Computed values

- Ag4Si (Cc, monoclinic), Al_Si, 1/6 substitution: r2SCAN electronic density of states near the Fermi level (within about 0.4 eV) 0.221 states/eV per atom
- Ti5Zn4Al (P4/mmm, tetragonal), (1 0 1) surface, 8.3 Å thick film: HSE06 (remark: doubtful: it includes the strain energy of another functional's geometry) surface energy γ 2.07 J/m²
- Y2PdGa7 (P4mm, tetragonal), neutral Ga_i, vs. pure elements, 30 atoms/cell: HSE06 (remark: doubtful: it includes the strain energy of another functional's geometry) energy of formation 2.90 eV
- KBa2BiO5 (Immm, orthorhombic), P_O (next to 1 Bi), 1/20 substitution: r2SCAN net spin magnetic moment per cell 1 Bohr magnetons, maximum local spin moment 0.533 Bohr magnetons
- RbKZnGe (Amm2): HSE06 atomic volume 33.9 Å3/atom
- CrCoNi2 (P4/mmm, tetragonal): PET-OMat-S (machine-learned potential) bulk modulus B_0 193 GPa
- CsSrBi (P4/nmm, tetragonal), K_Sr, 1/8 substitution: PBEsol (remark: doubtful) net spin magnetic moment per cell 0.995 Bohr magnetons
- Cs2N3Cl (P4/mbm): r2SCAN atomic volume 26.2 Å3/atom